First-principles data

## gas-phase dissociation SeMe(vinyl) → SeMe + C2H3
r2SCAN-D4//ωB97X-D3(BJ) results
remark: not checked against measurements
bond dissociation energy at 0 K: 2.98 eV

## gas-phase dissociation Ru(allyl)(CO)3 → Ru(allyl)(CO)2 + CO
ωB97M-V//ωB97X-D3(BJ) results
remark: not checked against measurements
bond dissociation energy at 0 K: 1.00 eV

## the gas-phase dissociation EtCp → C7H8 (SMILES CCC1=CC=C[C]1) + H, parent molecule: ethylcyclopentadienyl radical
r2SCAN-D4//ωB97X-D3(BJ) results
remark: not checked against measurements
bond dissociation energy at 0 K: 4.70 eV

## gas-phase dissociation SiMe2(NHSiMe3) → SiMe2 + NHSiMe3
B2GP-PLYP-D3(BJ)//ωB97X-D3(BJ) results
remark: not checked against measurements
bond dissociation energy at 0 K: 3.81 eV

## unimolecular decomposition of NHF(g) to NF(g) and H(g)
r2SCAN-D4//ωB97X-D3(BJ) results
remark: not checked against measurements
bond dissociation energy at 0 K: 3.06 eV

## gas-phase dissociation SMe → CH3 + S, parent molecule: methanethiyl radical
r2SCAN-D4//ωB97X-D3(BJ) results
remark: not checked against measurements
bond dissociation energy at 0 K: 3.05 eV

## gas-phase dissociation SiMe → Si + CH3
B2GP-PLYP-D3(BJ)//ωB97X-D3(BJ) results
remark: not checked against measurements
bond dissociation energy at 0 K: 2.89 eV

## unimolecular decomposition of BrNO(g) to NBr(g) and O(g)
PBE0-D3(BJ)//ωB97X-D3(BJ) results
remark: not checked against measurements
bond dissociation energy at 0 K: 5.39 eV